Computed values

tetragonal GaVHf (I4/mmm, #139)
functional: DFT (r2SCAN)
C11: 169 GPa
C12: 123 GPa
C13: 80.7 GPa
C33: 286 GPa
C44: 91.7 GPa
C66: 151 GPa